AlB7N8 (Cm)
functional: LDA
remark: doubtful
hole effective mass (harmonic mean over directions): 1.063 m_0

Cd2HfSnO6 (C2/m)
functional: LDA
hole effective mass (harmonic mean over directions): 1.894 m_0
VRH shear modulus G: 59.82 GPa
E_Hill: 163.2 GPa
Voigt-Reuss-Hill Poisson ratio ν_VRH: 0.364
speed of sound (longitudinal, polycrystalline): 5.726 km/s

beta-Si3N4 (P6_3/m), biaxial ε∥ = +2%, (0001) plane
functional: PBE+D3(BJ)
remark: doubtful
hole effective mass (harmonic mean over directions): 1.155 m_0

Ce2SnPbO6 (R3)
functional: PBEsol
remark: doubtful
hole effective mass (harmonic mean over directions): 1.922 m_0